* monoclinic AgCrP<sub>2</sub>Se<sub>6</sub> in C2, No. 5: rev-vdW-DF2 net magnetic moment μ 0.30 Bohr magnetons per atom
* Mo2Co in Fm-3m, at 1.5 GPa: EAM (force field) atomic volume 17.0 Å³ per atom
* trigonal Al<sub>5</sub>BN<sub>5</sub>P in P3m1, No. 156, +2.4% uniaxial strain along [0001]: LDA calculated band-gap energy 1.21 eV
* rhombohedral CNbSiTi in R3m, No. 160: MS2 N(E) within ~0.2 eV of E<sub>F</sub> 0.574 states/eV per atom, mean Fermi velocity ⟨v<sub>F</sub>⟩ 4.356 10⁵ m/s
* trigonal AlN<sub>2</sub>Y in P3m1, No. 156: PBE wavenumber of the lowest-lying optical phonon at the Brillouin zone centre (negative if imaginary) 59.22 1/cm, average high-frequency dielectric constant 6.095, long-wavelength index of refraction (isotropic average) 2.469, optical birefringence (extraordinary minus ordinary) -0.108
* Zr4Co7Ge6 in Im-3m, -0.5% uniaxial strain along [001]: PBE mass density 8.254 g/cc, mean nearest-neighbour distance 2.516 Å, shortest center-to-vertex distance in the Zr coordination polyhedron 2.781 Å, maximum first-shell Zr–neighbour separation r<sub>max</sub> 2.841 Å, mean strain normal to the load axis 0.158 %
* tetragonal lutetium niobate in P-4m2, No. 115: LDA (remark: doubtful: it includes the strain energy of another functional's geometry) formation enthalpy -3.39 eV per atom
* rhombohedral CdPbSe<sub>2</sub> in R-3m, No. 166: PBE directionally averaged hole effective mass (harmonic mean) 0.462 mₑ, Voigt–Reuss–Hill shear modulus 21.33 GPa, modulus of elasticity (Hill average) 56.46 GPa, C11 80.34 GPa, C12 40.40 GPa
* monoclinic AgInSn in Cm, No. 8: PET-MAD-S 1.6 (machine-learned potential) (remark: doubtful) atomic volume 22.8 Å³ per atom
* SnSi5C2Ge4 in Cm: GFN1-xTB (tight binding) (remark: without LO-TO splitting) maximum zone-center phonon frequency (no LO-TO splitting) 695 1/cm
* RuPBr in P-6m2, at 0.5 GPa: r2SCAN N(E) within ~0.2 eV of E<sub>F</sub> 0.379 states/eV per atom, DOS spin polarization near E<sub>F</sub> -14.08 %, largest local spin magnetic moment μ<sub>spin</sub> 2.957 Bohr magnetons
* tetragonal MnW in P4/mmm, No. 123: PBEsol unit cell dimension a 2.984 Å, c lattice constant 2.956 Å, mass density 15.06 g/cc, mean nearest-neighbour distance 2.576 Å
* tetragonal CuMgSe<sub>2</sub> in P4mm, No. 99: rev-vdW-DF2 atomic volume 23.1 Å³ per atom
* weberite-type O<sub>7</sub>TaY<sub>3</sub> in C222<sub>1</sub>, No. 20, +3.38% shear strain between [010] and [001]: PBEsol mean nearest-neighbour distance 2.086 Å, shortest center-to-vertex distance in the Y coordination polyhedron 2.194 Å, maximum first-shell Y–neighbour separation r<sub>max</sub> 2.436 Å
* RhPtCuAl3 in Pmmm: PBE N(E) within ~0.2 eV of E<sub>F</sub> 0.364 states/eV per atom
* tetragonal Ag<sub>3</sub>Pd in I4/mmm, No. 139, -1.5% uniaxial strain along [001]: PBEsol calculated band-gap energy 0.00 eV